Calculated properties

At the PET-OMAD-S (machine-learned potential) level, Pt8In2P (space group P4/mmm) shows a bulk modulus B of 213 GPa. At the DFT-PBE level, Co1 Fe4 (space group Fmmm, No. 69) (+1% [010] uniaxial strain) shows a lattice parameter a of 2.826 angstrom, a b lattice parameter of 4.060 angstrom, a cell parameter along the c axis of 20.11 angstrom, a mass density of 8.128 g/cm3, an average nearest-neighbor distance of 2.453 angstrom and a shortest bond length from Co to its first coordination sphere of 2.444 angstrom. According to HSE06@PBE, Ba1 O6 Pb1 Zr2 (space group Pmm2, No. 25) (+0.5% [010] uniaxial strain) has a calculated minimum direct band gap of 5.032 eV. According to GFN1-xTB (tight binding), Al4PAs2Sb (space group Pmm2) has a frequency of the lowest Γ-point optical mode (negative values denote imaginary frequencies) of -34.01 cm^-1. According to MS2, S4 Se4 Sn2 W1 Zr1 (space group C2/m, No. 12) (-0.75% (100) biaxial strain) has a calculated energy band gap of 0.0 eV. At the DFT-PBEsol level, Au3 In2 Sb5 (space group R3m, No. 160) shows a calculated energy band gap of 0.0 eV. At the DFT-PBE level, Hf2ZrGeO8 (space group Pmm2) shows an electron effective mass m* of 0.35 mₑ. According to DFT (r2SCAN), PbZrO3 (space group Cmcm) (+1.6% uniaxial strain along [100]) has a calculated energy band gap of 2.6 eV. Experimentally, unstrained TiO2 (anatase, I41/amd) has an electron mass of 1 m_e (single crystal). At the DFT-PBE level, titanium dioxide (space group P3₁21, No. 152) (-1% [0001] uniaxial strain) shows an electron effective mass m* of 1.19 mₑ. According to DFT-PBE, O6 Pb1 Sn1 Sr1 Ti1 (space group Pmmm, No. 47) (under an applied pressure of 2.5 GPa) has an average volume per atom of 13 Å³/atom. According to DFT (r2SCAN), Si5 Sn1 (space group P3m1, No. 156) (shear strain of +1.2% between the [0001] and [112̄0] directions) has a frequency of the lowest Γ-point optical mode (negative values denote imaginary frequencies) of 72.00 cm^-1. At the hybrid DFT (HSE06) level, Al1 As1 Ga1 Sb1 (space group P3m1, No. 156) shows a calculated energy band gap of 0.8 eV.